## amorphous SiO2 surface with 4.1 OH groups per nm², band of the umbrella of CH3 bonded to C (one mode per cell) at the reacting site after the step (O)2Hf(NEtMe)2* + H2O → (O)2Hf(NEtMe)(OH)* + HNEtMe (earlier: Hf(NEtMe)4 binds at O-H and loses NEtMe as HNEtMe, then the grafted group loses NEtMe as HNEtMe to another O-H), in-plane cell area of 1.5 nm²
rev-vdW-DF2 results
remark: such values missed their lab check in r2SCAN+rVV10; one small patch, and a learned potential made the glass; the product may have lower forms
harmonic wavenumber: 1354 cm-1